Simulation summary

SrTaNO2 (P4mm, tetragonal), neutral strontium vacancy, 30-atom cell / HSE06 (remark: doubtful: the run may have ended in a false, metastable or unconverged electronic or spin state) / calculated widest gap near the Fermi level: 1.895 eV / calculated gap between filled and empty levels: 0.000 eV; vs experimental value: undoped SrTaNO2 (I4/mcm): band gap 2.1 eV
ordered In0.5Ga0.5As (Pmm2, orthorhombic) / HSE06 / calculated widest gap near the Fermi level: 0.668 eV / calculated gap between filled and empty levels: 0.668 eV; vs experimental value: In0.5Ga0.5As (alloy, F-43m): band gap 0.72 eV (polycrystal, 300 K, direct, n = 5e16 to 2.5e18 cm-3, photoconductivity)
In4GaAlAs6 (C222, orthorhombic) / r²SCAN+rVV10+SOC / calculated widest gap near the Fermi level: 0.383 eV / calculated gap between filled and empty levels: 0.383 eV
ordered Cs1.5K0.5AuP (Pm, monoclinic) / HSE06 / calculated widest gap near the Fermi level: 1.363 eV / calculated gap between filled and empty levels: 1.363 eV
Li2FeBr4 (Cmmm), In substituting for Fe, 1 in 4 / HSE06 (remark: doubtful) / calculated widest gap near the Fermi level: 2.253 eV
ordered BaSe1.5S0.5 (P1, triclinic), neutral selenium vacancy (site 2 of 3), 36-atom cell / r²SCAN+SOC / calculated widest gap near the Fermi level: 1.292 eV / calculated gap between filled and empty levels: 1.292 eV
RbBaRhF6 (F-43m, cubic), fluorine-site chlorine, 4.17% Cl / PBEsol / calculated widest gap near the Fermi level: 1.912 eV / calculated gap between filled and empty levels: 1.912 eV
Be3CdZn3S7 (R3m, rhombohedral), neutral beryllium vacancy (site 1 of 3), 42-atom cell / PBEsol (remark: doubtful: the moment doesn't fit the electron count, so bands are partly filled on this k-mesh) / calculated widest gap near the Fermi level: 1.772 eV / calculated gap between filled and empty levels: 0.000 eV
AlB3P4 (R3m, rhombohedral) / HSE06 / calculated widest gap near the Fermi level: 0.562 eV / calculated gap between filled and empty levels: 0.562 eV
MgZn5Se2Te4 (P3m1, trigonal), neutral selenium-on-tellurium antisite defect (site 4 of 4), 36-atom cell / GW (G0W0 from r²SCAN) / calculated widest gap near the Fermi level: 2.041 eV / calculated gap between filled and empty levels: 2.041 eV
Ga3Al2As5 (Cm) / HSE06 / calculated widest gap near the Fermi level: 1.944 eV / calculated gap between filled and empty levels: 1.944 eV; vs experimental value: Al0.40Ga0.60As (alloy, F-43m): band gap 1.92 eV (film, 296 K, band-edge photoluminescence peak energy, composition by AES)
lithium thiophosphate (Pmn2_1, orthorhombic), neutral argon at an interstitial site, 32-atom cell / r2SCAN / calculated widest gap near the Fermi level: 3.028 eV / calculated gap between filled and empty levels: 3.028 eV
SnB2TiO6 (R-3), Hf substituting for Ti, 1 in 4 / HSE06 / calculated widest gap near the Fermi level: 3.380 eV / calculated gap between filled and empty levels: 3.380 eV
chalcopyrite copper aluminum diselenide / DD-r²SCANH / calculated widest gap near the Fermi level: 2.498 eV / calculated gap between filled and empty levels: 2.498 eV; vs experimental value: band gap 2.7 eV (chalcopyrite, 298 K)
silver pyrosulfate (P-1, triclinic), silver-site gold (5-fold site), 1 in 8 / HSE06 / calculated widest gap near the Fermi level: 3.793 eV / calculated gap between filled and empty levels: 3.793 eV
thortveitite-type yttrium disilicate, yttrium-site scandium, 25% Sc / vdW-DF3-opt2 / calculated widest gap near the Fermi level: 4.721 eV / calculated gap between filled and empty levels: 4.721 eV